First-principles data

Crystal; Space group; System; expt.; Method; Result
InNiTlI6; C2/c; -; -; r2SCAN+U; "density 4.81 g/cm³; energy above competing phases 57 meV/atom"
RuCo3Y2; R-3m; -; -; r²SCAN; "density 7.76 g/cm³; energy above competing phases 22 meV/atom; cohesive energy 4.96 eV/atom; states at Fermi level 0.51 per eV per atom"
silver sulphide; Cmcm; -; -; r²SCAN; "shear modulus 9 GPa; Young's modulus 26 GPa"
Ni3ScH; Pm-3m; (111) facet, ISPIN = 1; -; r²SCAN; surface energy 1.37 J/m2
CrBiGeO5; P212121; -; -; r2SCAN+U+rVV10; volume 11.6 Å³/atom
T-lanthanum cuprate; I4/mmm; -; La2CuO4 (Cmce): density 7.03 g/cm³ (single crystal, annealed in N2); r2SCAN+U; "density 7.12 g/cm³; energy above competing phases 28 meV/atom"
V4MgO5; I4/m; -; -; r2SCAN+U; formation energy -2.31 eV/atom
Sn4Fe3MnCd4Cu4O20; Pmm2; -; -; r2SCAN+U; bulk modulus 155 GPa
half-Heusler SnAuY; -; -; -; r²SCAN; "shear modulus 46 GPa; Young's modulus 117 GPa"
ErCrCoSi2; P4/nmm; (101) surface; -; r²SCAN; surface energy 1.83 J/m2
LiFeMoO4Cl; P21/m; -; -; HSE06; calculated band gap 2.94 eV
Mn2C; Pbcn; (110) surface; -; r²SCAN; surface energy 1.97 J/m2
Mo4AlLiO8; Pmc21; -; -; the RPA on the spins' coupling (on r2SCAN+U's orbitals); lead of parallel spins by the RPA -160 meV per magnetic atom
Rh3GaFeCu3O9; P3m1; -; -; r2SCAN+U+rVV10; bulk modulus 193 GPa
Fe6CdAg4Cs2F26; R-3m; -; -; r²SCAN; bulk modulus 46 GPa
Sc2LaGe3; C2/c; -; -; r²SCAN; volume 22.9 Å³/atom